First-principles data

| crystal | space group | theory | remark | enthalpy of mixing ΔH_mix from the R-3m end members SnSe2 and ZrSe2 [meV atom⁻¹] |
|---|---|---|---|---|
| Zr3SnSe8 | R-3m | HISS | doubtful: it includes the strain energy of another functional's geometry | 44.45 |
| ZrSnSe4 | P2/m | HSE06+D3(BJ) | - | 60.83 |